Simulation summary

rev-vdW-DF2//r²SCAN+rVV10 predicts that the reaction [C2H5O]* + Ru(PhEt)(Et-chd) → [C2H5O]Ru(PhEt)* + Et-chd (Ru(PhEt)(Et-chd) = (1-ethyl-1,4-cyclohexadiene)(ethylbenzene)ruthenium) at a full inhibitor layer of ethanol (bound by EtOH → C2H5O* + ½ H2; 5.7 per nm²), less one molecule per cell, on bare Ru(0001) (1.57 nm² cell) (remark: not checked against measurements; a spectator ligand has slipped on or left its metal) has a reaction energy to the fully separated products, referenced to the separated reactants of -0.03 eV. RPBE//rev-vdW-DF2 predicts that cyclo[CH2CH2CH2CH2CH2]* + * → cyclo[CH2CH2CH2CH2CH]* + H* over Mo(110) (remark: not checked against measurements) has a reaction energy E_rxn, non-interacting separate adsorbates of -0.23 eV. ωB97M-V//r²SCAN+rVV10 gives the reaction C-H* + RuO4 → C-(RuO4·H)* on methylated amorphous SiO2 with 2.8 Si-CH3/nm² and 1.4 OH/nm² (model of SiOCH) (A = 1.45 nm² per cell) (remark: not checked against measurements; one patch of a glass that a learned potential made; the slab may have a lower form) a ΔE_rxn (separated reactants → adsorbed products, surface annealed) of -2.54 eV.